We ran PET-OMAD-S (machine-learned potential) on tetragonal As1 Cd2 Cl1 in I-42d and found that its formation energy is -0.39 eV atom⁻¹. When trigonal Co2 Ge2 La1 Zr1 in P-3m1 is calculated with vdW-DF-cx (remark: doubtful: it includes the strain energy of another functional's geometry), the formation energy is -0.70 eV atom⁻¹. When CdZn4S3Se2 in R3m is calculated with PBEsol+D3(BJ), the formation energy is -0.70 eV atom⁻¹. When trigonal Ge2 Se5 Sn4 Te1 in P3m1 is calculated with HSE06 (remark: doubtful: it includes the strain energy of another functional's geometry), the formation energy is -0.29 eV atom⁻¹. We ran MACE-MPA-0 (machine-learned potential) on cubic Au1 Li1 Tl1 Y1 in F-43m and found that its formation energy is -0.50 eV atom⁻¹. We ran PBEsol on GeZr2C3 in P3m1 and found that its formation energy is 0.07 eV atom⁻¹. We ran HSE06 on YScRhNi in F-43m (remark: doubtful: it includes the strain energy of another functional's geometry) and found that its formation energy is -0.74 eV atom⁻¹. We ran LDA on trigonal H6 Li1 Ru1 Tl1 in P312 (remark: doubtful: it includes the strain energy of another functional's geometry) and found that its formation energy is -0.12 eV atom⁻¹. We ran HSE06 on rhombohedral As1 In4 P3 in R-3m and found that its formation energy is -0.04 eV atom⁻¹. We ran vdW-DF-cx on cubic Co3 N1 Pt1 in Pm-3m (remark: doubtful: it includes the strain energy of another functional's geometry) and found that its formation energy is -0.15 eV atom⁻¹. When monoclinic Bi1 Ge2 Hg2 P3 in C2 is calculated with PBEsol, the formation energy is 0.09 eV atom⁻¹. When Ti2PtPd in Cmmm is calculated with PBEsol, the formation energy is -0.76 eV atom⁻¹. When tetragonal Cu2 Mn1 Pt1 in I4/mmm is calculated with PBEsol, the formation energy is -0.13 eV atom⁻¹. When tetragonal Ge1 K2 Mo1 N4 in I-4 is calculated with r²SCAN+rVV10, the formation energy is -0.51 eV atom⁻¹. When monoclinic Ca2Sb2O7 (calcium pyroantimonate) in C2/m is calculated with LDA, the formation energy is -2.36 eV atom⁻¹. We ran PBEsol on orthorhombic B2 Hf2 In1 in Cmmm and found that its formation energy is -0.66 eV atom⁻¹.